First-principles data

When C9H10N2O (#2) is calculated with HSE06 hybrid DFT, the computed smallest direct gap is 3.87 eV and the computed electronic band gap Eg with SOC included is 3.81 eV.